r²SCAN run on Pt1 S2 Sn1 Te2 (Imm2), Bi-on-Te substitution (next to 2 Pt and 1 Sn), 1-in-8 replacement finished: lattice constant a = 7.576 Å, lattice constant b = 7.965 Å, lattice constant c = 10.63 Å, mean distance from the doped site to its 3 nearest neighbours = 2.818 Å, change in volume per atom = 0.156 %